DFT results

| compound | symmetry | case | method | computed energy gap [eV] |
|---|---|---|---|---|
| Fe2Co3Ni2 | - | (100) film, about 8 Å thick (on the ordered crystal's own axes) | PBEsol+DMFT | 0.0 |
| HgNa2F4(001) surface | #12 | 15.3 Å thick layer | DFT (LDA) | 2.4 |
| Ni3CoRu2(11-20) surface | #156 | 7.8 Å thick layer | DFT-HSE06 | 0.0 |
| D019 InTi3(10-10) surface | - | 10.1 Å thick layer | DFT-PBEsol | 0.0 |
| GaZnPdIr2FeTi2 | #24 | - | BLYP | 0.0 |
| SnCuNb(010) surface | #62 | 3.9 Å thick layer | DFT-HSE06 | 0.0 |
| PtTiSO3 | #8 | - | HSEsol | 0.0 |
| ZnCo3(10-10) surface | #166 | 5.8 Å thick layer | DFT-PBEsol | 0.0 |
| Cu4Ti3Si2 | #189 | - | DFT-HSE06 | 0.0 |
| Fe4Mn3(100) surface | #12 | 8.0 Å thick layer | DFT-HSE06 | 0.0 |
| V2ZrCaO8(100) surface | #119 | 3.5 Å thick layer | LDA+U | 2.9 |
| LaZr2Ga2 | I4/mmm | (100) surface, 6.4 Å film | DFT-PBEsol | 0.0 |